Relaxed structures from a DFT study of these cases:
- RuO4 adsorbed on a full inhibitor layer of octylphosphonic acid (bound by OctPO3H2 → PC8H18O3* + ½ H2; 5.4 per nm²) on bare Cu(111)
- the reaction [C8H17O3P]H* + RuO4 → [C8H17O3P]ORuO2(OH)* at a full inhibitor layer of octylphosphonic acid (bound by OctPO3H2 → PC8H18O3* + ½ H2; 5.4 per nm²) on bare Cu(111)
- the reaction RuO4 → RuO3* + O* at a full inhibitor layer of octylphosphonic acid (bound by OctPO3H2 → PC8H18O3* + ½ H2; 5.4 per nm²) on bare Cu(111)
- RuO4 adsorbed on a full inhibitor layer of octylphosphonic acid (bound by OctPO3H2 → PC8H18O3* + ½ H2; 5.4 per nm²), less one molecule per cell, on bare Cu(111)
- the reaction [C8H17O3P]H* + RuO4 → [C8H17O3P]RuO3(OH)* at a full inhibitor layer of octylphosphonic acid (bound by OctPO3H2 → PC8H18O3* + ½ H2; 5.4 per nm²), less one molecule per cell, on bare Cu(111)
- the reaction RuO4 → RuO4* (between the inhibitors) at a full inhibitor layer of octylphosphonic acid (bound by OctPO3H2 → PC8H18O3* + ½ H2; 5.4 per nm²), less one molecule per cell, on bare Cu(111)

They can include metastable forms and reference structures, such as a clean host or a free molecule. Learned potentials proposed many of the starting structures, and made any amorphous part.

A slab (C56Cu108H126O25P7Ru, net moment 1 μB), relaxed in r2SCAN+rVV10 with the first 54 atoms held:
323
Lattice="13.0813 0 0 -6.5407 11.3288 0 0 0 32.5" pbc="T T F"
Cu 2.907 0 6
Cu 7.267 0 6
Cu 11.628 0 6
Cu 0.727 1.259 6
Cu 5.087 1.259 6
Cu 9.448 1.259 6
Cu -1.454 2.518 6
Cu 2.907 2.518 6
Cu 7.267 2.518 6
Cu 0.727 3.776 6
Cu 5.087 3.776 6
Cu 9.448 3.776 6
Cu -1.454 5.035 6
Cu 2.907 5.035 6
Cu 7.267 5.035 6
Cu -3.634 6.294 6
Cu 0.727 6.294 6
Cu 5.087 6.294 6
Cu -1.454 7.553 6
Cu 2.907 7.553 6
Cu 7.267 7.553 6
Cu -3.634 8.811 6
Cu 0.727 8.811 6
Cu 5.087 8.811 6
Cu -5.814 10.07 6
Cu -1.453 10.07 6
Cu 2.907 10.07 6
Cu 1.454 0 8.056
Cu 5.814 0 8.056
Cu 10.174 0 8.056
Cu -0.727 1.259 8.056
Cu 3.634 1.259 8.056
Cu 7.994 1.259 8.056
Cu 1.454 2.518 8.056
Cu 5.814 2.518 8.056
Cu 10.174 2.518 8.056
Cu -0.727 3.776 8.056
Cu 3.634 3.776 8.056
Cu 7.994 3.776 8.056
Cu -2.907 5.035 8.056
Cu 1.454 5.035 8.056
Cu 5.814 5.035 8.056
Cu -0.727 6.294 8.056
Cu 3.634 6.294 8.056
Cu 7.994 6.294 8.056
Cu -2.907 7.553 8.056
Cu 1.454 7.553 8.056
Cu 5.814 7.553 8.056
Cu -5.087 8.811 8.056
Cu -0.727 8.811 8.056
Cu 3.634 8.811 8.056
Cu -2.907 10.07 8.056
Cu 1.454 10.07 8.056
Cu 5.814 10.07 8.056
Cu 2.183 1.243 10.109
Cu 6.506 1.245 10.053
Cu 10.884 1.247 10.14
Cu -0.021 2.51 10.105
Cu 4.349 2.505 10.085
Cu 8.716 2.497 10.096
Cu 2.166 3.772 10.148
Cu 6.518 3.778 10.096
Cu 10.899 3.755 10.082
Cu -0.008 5.001 10.091
Cu 4.344 5.022 10.136
Cu 8.692 5.03 10.093
Cu -2.202 6.282 10.113
Cu 2.188 6.269 10.103
Cu -0.019 7.539 10.087
Cu 4.346 7.527 10.09
Cu -2.185 8.779 10.107
Cu 2.181 8.805 10.127
Cu 6.537 8.78 10.149
Cu -0.013 10.023 10.051
Cu 4.342 10.056 10.112
Cu 2.214 11.3 10.063
Cu 6.529 11.305 10.077
Cu 6.545 6.297 10.154
Cu 8.71 7.536 10.156
Cu -4.383 10.078 10.154
Cu -2.216 11.315 10.17
Cu 0.727 11.265 11.92
Cu 0.717 1.262 12.046
Cu 0.714 6.234 12.039
Cu 11.625 0.03 12.1
Cu 5.092 1.259 12.149
Cu 2.878 2.511 12.106
Cu 7.304 2.543 12.062
Cu 5.045 3.767 12.13
Cu 9.464 3.756 12.053
Cu -1.442 4.997 12.087
Cu 7.225 5.014 12.149
Cu 5.089 6.29 12.131
Cu 2.867 7.506 12.133
Cu 0.718 8.746 12.134
Cu -3.603 8.821 12.097
Cu 5.034 8.757 12.083
Cu -1.409 10.046 12.087
Cu 9.394 1.235 12.226
Cu 11.57 2.486 12.175
Cu 0.691 3.75 12.191
Cu 9.433 6.254 12.165
Cu -1.453 7.477 12.183
Cu 7.208 10.07 12.173
Cu 2.833 0.012 12.331
Cu 2.878 5.035 12.255
Cu 7.307 7.571 12.3
Cu 2.878 10.068 12.264
O 8.348 0.06 13.508
O 6.41 1.894 13.602
O 3.89 2.542 13.792
O 3.959 9.239 13.829
O 5.978 10.74 13.842
O 9.732 5.055 13.879
O 1.269 7.976 13.935
O 5.113 6.617 14.037
O -3.282 9.297 13.971
O -0.71 10.076 14.005
O 0.636 3.513 14.131
O 7.286 4.489 14.084
O 11.435 2.405 14.188
O -1.068 7.019 14.161
O 2.395 0.637 14.349
O 2.992 5.257 14.272
O 7.748 7.844 14.344
H -1.616 10.066 14.391
Ru 6.686 0.386 14.601
H 10.013 2.677 14.7
P 4.978 9.959 14.725
P 8.656 4.393 14.756
P 3.549 1.512 14.901
H 5.974 4.446 14.944
H 1.656 5.629 14.943
P 0.259 7.327 14.884
H 1.022 1.092 15.047
P -0.379 2.778 14.982
O 9.06 2.889 14.972
P 4.267 5.762 14.965
H -2.357 7.157 14.997
P -4.087 8.479 14.978
H 6.422 8.374 15.067
O 4.744 0.656 15.346
H 10.013 0.311 15.429
O 5.147 4.576 15.501
O 0.879 6.018 15.468
O 0.271 1.489 15.596
O -3.139 7.396 15.594
O 5.76 8.923 15.591
C 4.195 10.998 15.943
H -1.483 4.561 16.038
H -5.254 10.221 16.04
O 7.427 0.422 16.121
H 2.253 3.1 16.09
H 3.124 7.448 16.139
H -0.807 9.061 16.113
H 11.536 0.302 16.334
H 7.862 5.985 16.254
C 3.048 2.408 16.379
C -0.859 3.742 16.415
C 8.447 5.073 16.394
C 3.824 6.665 16.446
C -0.102 8.272 16.376
C -4.531 9.479 16.384
H 3.92 3.018 16.624
H 0.819 8.776 16.685
H 2.62 9.737 16.688
H -3.627 10.029 16.67
H 0.053 4.214 16.79
H 9.412 5.385 16.795
H 4.736 7.177 16.765
H 6.928 3.571 16.854
C 3.518 10.226 17.078
H 10.604 2.504 17.157
H -1.446 6.754 17.151
H 7.261 7.937 17.189
H 1.837 0.872 17.31
H 2.387 5.26 17.252
C 7.73 4.12 17.356
H 4.182 9.437 17.446
C -1.556 2.965 17.53
C -0.678 7.435 17.526
C 2.643 1.556 17.584
C 3.255 5.831 17.591
C 7.994 8.664 17.551
H 8.433 3.363 17.715
H 9.054 0.626 17.864
H 3.494 0.941 17.899
H -0.907 2.144 17.857
H 4.002 5.101 17.922
H 0.106 6.807 17.961
H -4.282 8.084 18.013
H 6.427 5.636 18.124
H -2.036 8.988 18.116
H 6.58 10.184 18.091
C 3.14 11.138 18.237
H 1.405 3.121 18.377
H -2.542 4.672 18.397
H 2.172 7.505 18.386
C 7.15 4.911 18.519
H 10.593 0.268 18.643
C -1.3 8.329 18.594
C 7.322 9.546 18.589
C 2.17 2.426 18.746
C -1.881 3.859 18.721
C 2.842 6.719 18.757
H 1.507 9.932 18.93
H 7.946 5.508 18.987
H -0.534 8.992 19.014
H -5.018 10.224 19.028
H 2.998 3.054 19.098
H 5.654 3.486 19.118
H -0.962 4.35 19.071
H 3.722 7.246 19.149
H 5.87 8.104 19.239
H -2.752 6.902 19.292
C 2.407 10.401 19.348
H 9.668 2.57 19.499
H 1.311 5.39 19.474
H 0.745 1.035 19.554
C 6.473 4.056 19.577
C -1.98 7.557 19.717
C 6.646 8.741 19.685
H 3.032 9.579 19.722
C 1.587 1.639 19.914
C 10.543 3.113 19.873
C 2.151 5.967 19.885
H 7.183 3.312 19.959
H 7.923 0.79 20.131
H 7.374 8.053 20.136
H -1.256 6.889 20.202
H 2.333 0.926 20.293
H 11.231 2.346 20.254
H 2.838 5.226 20.314
H 5.243 5.647 20.342
H -3.334 9.135 20.274
H 5.303 10.296 20.332
H 0.965 7.635 20.535
C 2.012 11.302 20.508
H 9.433 4.794 20.62
H 0.39 3.26 20.659
C 5.938 4.891 20.732
C -2.611 8.468 20.763
C 6.036 9.607 20.775
H 9.453 0.452 20.917
C 10.114 4.028 21.012
C 1.637 6.889 20.98
C 1.107 2.529 21.054
H 6.767 5.455 21.182
H -1.838 9.124 21.186
H 0.379 10.093 21.223
H 6.819 10.242 21.207
H 1.948 3.119 21.44
H 4.404 3.522 21.364
H -2.094 4.576 21.393
H 2.475 7.461 21.399
H 8.984 7.082 21.477
H 4.542 8.219 21.457
C 1.278 10.578 21.628
H 0.102 5.555 21.684
H -0.382 1.17 21.811
H 8.544 2.774 21.772
C 5.243 4.074 21.81
C -3.303 7.716 21.892
C 5.374 8.798 21.879
H 1.907 9.765 22.014
C 0.913 6.164 22.104
C 0.454 1.766 22.2
H 5.935 3.312 22.192
C 9.431 3.292 22.155
H 6.088 8.057 22.261
H 6.802 0.982 22.38
H -2.59 7.028 22.364
H 10.096 2.503 22.533
H -4.62 9.309 22.482
H 1.169 1.044 22.617
H 1.598 5.453 22.585
H 4.066 5.699 22.578
H 4.168 10.402 22.649
H -0.351 7.806 22.664
C 7.426 0.17 22.775
H -0.763 3.396 22.882
H 8.375 4.998 22.912
C 4.734 4.921 22.968
C -3.894 8.636 22.953
C 4.869 9.65 23.034
H 8.327 0.65 23.172
C 0.343 7.111 23.151
C -0.057 2.676 23.311
C 9.024 4.206 23.302
H 5.58 5.451 23.424
H -3.1 9.278 23.352
H 5.71 10.211 23.458
H -0.761 10.306 23.53
H 3.164 3.563 23.589
H 1.151 7.732 23.551
H 0.774 3.272 23.704
H 9.914 4.714 23.691
H 7.712 7.245 23.728
H 3.351 8.263 23.718
H -1.173 5.764 23.916
C 0.148 10.788 23.9
C 4.011 4.099 24.026
H 11.507 1.33 24.081
H 7.403 2.992 24.078
C 8.522 7.88 24.096
C 4.198 8.825 24.123
C -0.36 6.391 24.292
H 0.772 10.01 24.346
C -0.728 1.917 24.447
C 8.316 3.475 24.434
H 4.678 3.354 24.466
H 4.896 8.099 24.547
H -3.842 7.229 24.604
H 6.401 0.152 24.693
H 3.629 4.725 24.835
H 0.333 5.736 24.828
H 8.1 8.56 24.838
H -0.03 1.223 24.922
H 8.955 2.696 24.859
H 3.826 9.45 24.937
H -0.784 7.094 25.012
H -1.101 2.596 25.217
H 8.039 4.158 25.241
